Calculations on Hf substituting for Te in Cs2TeI6 (Fm-3m) (1 in 4) with PET-MAD-S 1.6 (machine-learned potential) yield a substitutional energy of -4.58 eV. With PBE+D3(BJ), we obtain for a 2D sheet of 2H-S2Sn (P-3m1, no. 164) (thickness of 4 layers) an ionization potential of 6.63 eV. As measured, S2Sn (P-3m1) has an ionisation energy of 6.54 eV. With MACE-MPA-0 (machine-learned potential), we obtain for Bi_Se in Pb3S2Se (I4/mmm, no. 139) (1 of 5 replaced) a substitutional energy of 2.02 eV. With DFT-r2SCAN, we obtain for Cu substituting for Cd in CdZn5STe5 (P3m1) (1 in 4) a unit cell dimension a of 4.255 Å, a cell length c of 21.14 Å, a doped-site bond distance d_avg, averaged over the 4 nearest neighbours of 2.559 Å and a ΔV_atom/V_atom of -1.670 %. Calculations on the (100) Hf3O8Si surface (Cmmm, no. 65) (9.9 Å thick film) with BLYP yield a CBM depth below vacuum of 4.42 eV. Calculations on the (11-20) AlO3Y surface (R-3c, no. 167) (5.3 Å thick film) with DFT-PBE yield a CBM depth below vacuum of 2.32 eV. Calculations on P_Si (next to 4 Si) in ordered Sn0.25Si0.75 (P-3m1, no. 164) (1 of 24 replaced) with DFT-PBEsol yield a substitutional energy of 0.19 eV. Calculations on Fe_Mo (next to 6 Te) in ordered MoSe0.5Te1.5 (P3m1, no. 156) ((0001)-oriented, in-plane biaxial strain of -2.25%, 1 of 8 sites doped) with optB88-vdW yield a largest local spin magnetic moment μ_spin of 1.896 Bohr magnetons. With GLLB-SC, we obtain for a 2D sheet of SSeSn (P1, no. 1) (1-layer slab) a calculated E_g^dir of 2.361 eV. Calculations on the (110) surface of Na2Mg2SbAs (Pmma) (6.7 Å film) with DFT-HSE06 yield an ionization potential of 4.61 eV. With DFT-PBEsol, we obtain for the (111) AuCo3 surface (Pm-3m, no. 221) (6.3 Å thick film) a surface formation energy of 1.83 J m⁻². With r2SCAN+rVV10, we obtain for Bi_Se (site 1 of 4) in ordered W0.5Mo0.5SSe (P3m1, no. 156) (1 of 12 replaced) (remark: doubtful: the moment doesn't fit the electron count, so bands are partly filled on this k-mesh) a net spin magnetic moment per cell of 0.528 Bohr magnetons and a largest local spin magnetic moment μ_spin of 0.116 Bohr magnetons. Calculations on Al_Zn (site 4 of 4) in CdMgO6Zn4 (P1, no. 1) (1 of 8 replaced) with DFT-PBEsol yield a unit cell dimension a of 3.271 Å, a lattice constant b of 5.277 Å, a cell length c of 8.776 Å, a doped-site bond distance d_avg, averaged over the 4 nearest neighbours of 1.818 Å and a ΔV_atom/V_atom of -0.222 %. With MACE-MPA-0 (machine-learned potential), we obtain for ordered Hf0.5Ti0.5Si0.5Ge0.5O4 (I-4m2, no. 119) a C44 of 70.82 GPa, a highest Gamma-point phonon wavenumber of the calculated cell of 984.3 cm⁻¹, an energy of mixing ΔE_mix (reference states: HfTiSi2O8 and HfTiGe2O8, both in space group I-4m2) of -3.947 meV atom⁻¹, a Poisson's ratio (Voigt–Reuss–Hill average) of 0.347, a longitudinal wave speed c_L in a polycrystal of 7.217 km s⁻¹ and an aggregate shear-wave velocity V_S of 3.492 km s⁻¹. Calculations on neutral Vac_Li in trigonal F6Li2Zr (relative to the pure elements, supercell of 27 atoms) with SevenNet-0+D3(BJ) (machine-learned potential) yield a formation energy of 6.42 eV. Calculations on the (110) AgCl2Na surface (P4/mmm, no. 123) (11.0 Å thick film) with DFT-PBEsol yield a mean nearest-neighbor separation of 2.710 Å, a z_max − z_min of the slab's atomic positions of 8.456 Å and a separation of the closest pair of atoms of 2.644 Å.